{"compound": "La₁₂Y₃Sc", "space_group": "P4/mmm, No. 123", "method": "DFT (r2SCAN)", "3d-projected electron count per Sc site in the occupied bands": 1.5, "occupied Sc 3d band center relative to the Fermi level [eV]": -0.80}
{"compound": "NH₄CuPO₄·H₂O", "space_group": "Pmn2₁, No. 31", "method": "r²SCAN+U+rVV10", "2p-projected electron count per N site in the occupied bands": 4.2, "nitrogen 2p band centre (filled states only, valence band top at zero) [eV]": -8.01, "1s-projected electron count per H site in the occupied bands": 0.4, "hydrogen 1s band centre (filled states only, valence band top at zero) [eV]": -8.29, "3d-projected electron count per Cu site in the occupied bands": 9.2, "copper 3d band centre (filled states only, valence band top at zero) [eV]": -3.93}
{"compound": "Rb₄AcNp₃O₁₂", "space_group": "C2/m, No. 12", "method": "r²SCAN+U", "6d-projected electron count per Np site in the occupied bands": 1.7, "neptunium 6d band centre (filled states only, valence band top at zero) [eV]": -3.57, "5f-projected electron count per Np site in the occupied bands": 3.6, "neptunium 5f band centre (filled states only, valence band top at zero) [eV]": -1.88, "2p-projected electron count per O site in the occupied bands": 4.6, "oxygen 2p band centre (filled states only, valence band top at zero) [eV]": -2.60}
{"compound": "CoPt₅Bi", "space_group": "P4/mmm, No. 123", "method": "DFT (r2SCAN)", "6p-projected electron count per Bi site in the occupied bands": 3.1, "occupied Bi 6p band center relative to the Fermi level [eV]": -4.07}
{"compound": "Y₅AgGa₂", "space_group": "I4/mcm, No. 140", "method": "DFT (r2SCAN)", "4d-projected electron count per Y site in the occupied bands": 2.0, "occupied Y 4d band center relative to the Fermi level [eV]": -1.46, "4d-projected electron count per Ag site in the occupied bands": 9.7, "occupied Ag 4d band center relative to the Fermi level [eV]": -5.06, "4s-projected electron count per Ga site in the occupied bands": 1.1, "occupied Ga 4s band center relative to the Fermi level [eV]": -6.39}
{"compound": "K₃YSb₂Se₆", "space_group": "C2/m, No. 12", "method": "r²SCAN+rVV10", "4p-projected electron count per Se site in the occupied bands": 4.8, "selenium 4p band centre (filled states only, valence band top at zero) [eV]": -2.06}
{"compound": "RbTlMgF6", "space_group": "Imma", "method": "DFT (r2SCAN)", "2p-projected electron count per F site in the occupied bands": 5.7, "fluorine 2p band centre (filled states only, valence band top at zero) [eV]": -1.49}
{"compound": "NaYb₂OsO₆", "space_group": "Pmn2₁, No. 31", "method": "DFT (r2SCAN)", "5d-projected electron count per Yb site in the occupied bands": 1.1, "ytterbium 5d band centre (filled states only, valence band top at zero) [eV]": -4.13, "4f-projected electron count per Yb site in the occupied bands": 13.2, "ytterbium 4f band centre (filled states only, valence band top at zero) [eV]": -1.55, "5d-projected electron count per Os site in the occupied bands": 5.2, "osmium 5d band centre (filled states only, valence band top at zero) [eV]": -4.67}
{"compound": "Sc₄Mg₃Co₂", "space_group": "P2/m, No. 10", "method": "DFT (r2SCAN)", "3d-projected electron count per Sc site in the occupied bands": 2.0, "occupied Sc 3d band center relative to the Fermi level [eV]": -1.40, "3d-projected electron count per Co site in the occupied bands": 7.9, "occupied Co 3d band center relative to the Fermi level [eV]": -2.05}
{"compound": "Li₃Cr₂PaSe₆", "space_group": "C2/m, No. 12", "method": "DFT (r2SCAN)", "3d-projected electron count per Cr site in the occupied bands": 4.7, "occupied Cr 3d band center relative to the Fermi level [eV]": -2.48, "6d-projected electron count per Pa site in the occupied bands": 2.7, "5f-projected electron count per Pa site in the occupied bands": 1.8, "occupied Pa 5f band center relative to the Fermi level [eV]": -1.72, "4p-projected electron count per Se site in the occupied bands": 4.7}
{"compound": "MoNi₆Rh", "space_group": "Fmmm, No. 69", "method": "DFT (r2SCAN)", "4d-projected electron count per Mo site in the occupied bands": 5.3, "occupied Mo 4d band center relative to the Fermi level [eV]": -3.54, "3d-projected electron count per Ni site in the occupied bands": 8.8, "occupied Ni 3d band center relative to the Fermi level [eV]": -1.97, "4d-projected electron count per Rh site in the occupied bands": 8.3, "occupied Rh 4d band center relative to the Fermi level [eV]": -3.38}
{"compound": "ScIrGa₂", "space_group": "Cmcm, No. 63", "method": "DFT (r2SCAN)", "4p-projected electron count per Ga site in the occupied bands": 2.3, "occupied Ga 4p band center relative to the Fermi level [eV]": -3.47}
{"compound": "Sc₂W₄Zn₃C₃", "space_group": "C2/c, No. 15", "method": "DFT (r2SCAN)", "2p-projected electron count per C site in the occupied bands": 3.3, "occupied C 2p band center relative to the Fermi level [eV]": -5.31}
{"compound": "AgInF₆", "space_group": "R-3, No. 148", "method": "DFT (r2SCAN)", "2p-projected electron count per F site in the occupied bands": 5.6, "fluorine 2p band centre (filled states only, valence band top at zero) [eV]": -2.23}
{"compound": "Ba2MoO5", "space_group": "I4mm", "method": "DFT (r2SCAN)", "5p-projected electron count per Ba site in the occupied bands": 5.9, "barium 5p band centre (filled states only, valence band top at zero) [eV]": -10.61, "4d-projected electron count per Mo site in the occupied bands": 3.5, "molybdenum 4d band centre (filled states only, valence band top at zero) [eV]": -3.78, "2p-projected electron count per O site in the occupied bands": 5.0, "oxygen 2p band centre (filled states only, valence band top at zero) [eV]": -1.76}
{"compound": "Ta₄BS₅", "space_group": "C2/m, No. 12", "method": "DFT (r2SCAN)", "5d-projected electron count per Ta site in the occupied bands": 3.8, "2p-projected electron count per B site in the occupied bands": 2.6, "occupied B 2p band center relative to the Fermi level [eV]": -4.09, "3p-projected electron count per S site in the occupied bands": 4.5, "occupied S 3p band center relative to the Fermi level [eV]": -4.19}
{"compound": "La₂YPd₄Sn₃", "space_group": "P-4m2, No. 115", "method": "DFT (r2SCAN)", "4d-projected electron count per Pd site in the occupied bands": 9.3, "occupied Pd 4d band center relative to the Fermi level [eV]": -3.31, "5s-projected electron count per Sn site in the occupied bands": 1.3, "occupied Sn 5s band center relative to the Fermi level [eV]": -7.71, "5p-projected electron count per Sn site in the occupied bands": 2.9, "occupied Sn 5p band center relative to the Fermi level [eV]": -2.58}
{"compound": "Ti4GaAl5", "space_group": "P4/m", "method": "DFT (r2SCAN)", "3p-projected electron count per Al site in the occupied bands": 2.3, "occupied Al 3p band center relative to the Fermi level [eV]": -3.43}
{"compound": "KNaCmTaO₅", "space_group": "P4/nmm, No. 129", "method": "DFT (r2SCAN)", "5d-projected electron count per Ta site in the occupied bands": 2.5, "tantalum 5d band centre (filled states only, valence band top at zero) [eV]": -4.46, "2p-projected electron count per O site in the occupied bands": 4.9, "oxygen 2p band centre (filled states only, valence band top at zero) [eV]": -3.17}
{"compound": "LaPt₂P₂", "space_group": "I4/mmm, No. 139", "method": "DFT (r2SCAN)", "3p-projected electron count per P site in the occupied bands": 3.5, "occupied P 3p band center relative to the Fermi level [eV]": -5.02}
{"compound": "U₃Ru₄Al₁₂", "space_group": "P6₃/mmc, No. 194", "method": "DFT (r2SCAN)", "6d-projected electron count per U site in the occupied bands": 3.1, "occupied U 6d band center relative to the Fermi level [eV]": -2.61, "5f-projected electron count per U site in the occupied bands": 2.8, "occupied U 5f band center relative to the Fermi level [eV]": -0.72, "4d-projected electron count per Ru site in the occupied bands": 7.6, "occupied Ru 4d band center relative to the Fermi level [eV]": -2.48}
{"compound": "Fe₆CoSi", "space_group": "P4/mmm, No. 123", "method": "DFT (r2SCAN)", "3d-projected electron count per Fe site in the occupied bands": 6.8, "occupied Fe 3d band center relative to the Fermi level [eV]": -2.65, "3d-projected electron count per Co site in the occupied bands": 7.7, "occupied Co 3d band center relative to the Fermi level [eV]": -2.88, "3p-projected electron count per Si site in the occupied bands": 3.3, "occupied Si 3p band center relative to the Fermi level [eV]": -4.64}
{"compound": "C₁₆H₂Br₂F₁₀N₄", "space_group": "P-1, No. 2", "method": "r²SCAN+rVV10", "4p-projected electron count per Br site in the occupied bands": 4.9, "bromine 4p band centre (filled states only, valence band top at zero) [eV]": -1.86, "2p-projected electron count per F site in the occupied bands": 5.2, "fluorine 2p band centre (filled states only, valence band top at zero) [eV]": -5.76}
{"compound": "KYSiS₄", "space_group": "P2₁, No. 4", "method": "DFT (r2SCAN)", "3p-projected electron count per K site in the occupied bands": 6.0, "potassium 3p band centre (filled states only, valence band top at zero) [eV]": -12.79, "4d-projected electron count per Y site in the occupied bands": 1.7, "3p-projected electron count per Si site in the occupied bands": 2.2, "3p-projected electron count per S site in the occupied bands": 4.8, "sulfur 3p band centre (filled states only, valence band top at zero) [eV]": -1.79}